Calculated properties

MACE-MPA-0 (machine-learned potential) run on monoclinic MgTiO₃ (Cm) finished: lowest optical phonon frequency at Γ (imaginary shown as negative) = 20.77 cm⁻¹
PET-OMat-S (machine-learned potential) run on monoclinic Ir₂Pd₄Ge₂Si (Pm) finished: lowest optical phonon frequency at Γ (imaginary shown as negative) = 53.59 cm⁻¹
vdW-DF run on tetragonal AgO₄I (I-42m), biaxial ε_∥ = -2%, (001) plane finished: lowest optical phonon frequency at Γ (imaginary shown as negative) = 56.54 cm⁻¹
MACE-MPA-0 (machine-learned potential) run on orthorhombic Sr₃Ru₂SnO₉ (Cmmm) finished: lowest optical phonon frequency at Γ (imaginary shown as negative) = -97.36 cm⁻¹
PET-OMat-S (machine-learned potential) run on HfCrN2 (P-6m2) finished: lowest optical phonon frequency at Γ (imaginary shown as negative) = 185.8 cm⁻¹
DFT-PBE run on tetragonal SiSe₂ (I-42d), in the unit cell of SiS₂ finished: lowest optical phonon frequency at Γ (imaginary shown as negative) = 80.60 cm⁻¹
PET-OMat-S (machine-learned potential) run on L12 Pt₃Ag, biaxial ε_∥ = +1%, (110) plane finished: lowest optical phonon frequency at Γ (imaginary shown as negative) = 106.2 cm⁻¹
DFT (LDA) run on orthorhombic Rb₂PdTe₂ (Immm), (001) in-plane biaxial strain of +3%, no out-of-plane cell relaxation finished: lowest optical phonon frequency at Γ (imaginary shown as negative) = 42.41 cm⁻¹
MACE-MPA-0 (machine-learned potential) run on monoclinic Y₂InBN₄ (Cm) finished: lowest optical phonon frequency at Γ (imaginary shown as negative) = -122.2 cm⁻¹
DFT-PBE run on cubic RhAl₃ (Pm-3m) finished: lowest optical phonon frequency at Γ (imaginary shown as negative) = 130.3 cm⁻¹
DFT (LDA) run on hexagonal Mo₃InTe₃ (P6₃/m) finished: lowest optical phonon frequency at Γ (imaginary shown as negative) = 40.11 cm⁻¹
MACE-MPA-0 (machine-learned potential) run on CoIr2Si6 (P-3m1) finished: lowest optical phonon frequency at Γ (imaginary shown as negative) = 56.71 cm⁻¹